First-principles data

Formula & Space group & Method & Remark & Excess enthalpy over a mechanical mixture of Amm2 CdHg$_{3}$S$_{2}$Te$_{2}$ and Amm2 CdHg$_{3}$S$_{2}$Se$_{2}$ [meV/atom] \\
\hline
CdHg$_{3}$S$_{2}$TeSe & Amm2 & r²SCAN+D3(BJ) & doubtful: it includes the strain energy of another functional's geometry & 12.89 \\